First-principles data

Q: What does r²SCAN give for the Zr-Ni-Cu compound Zr$_{3}$NiCu$_{2}$ [Cmmm, No. 65]?
A: The elastic constant (C11) is 181 GPa, the elastic constant (C12) is 99.7 GPa, the elastic constant (C13) is 111 GPa, the elastic constant (C22) is 175 GPa, the elastic constant (C23) is 107 GPa and the elastic constant (C33) is 160 GPa.

Q: What does r²SCAN give for Ga2SeS2 [Cc]?
A: The elastic constant (C44) is 24.2 GPa, the elastic constant (C55) is 24.6 GPa, the elastic constant (C66) is 21.2 GPa, the elastic constant (C15) is -3.5 GPa, the elastic constant (C25) is -0.3 GPa and the elastic constant (C35) is -5.0 GPa.